DFT results

| compound | space group | functional | bulk modulus K [GPa] |
|---|---|---|---|
| Mg$_3$SeTe$_2$ | I-4m2 | LDA | 42 |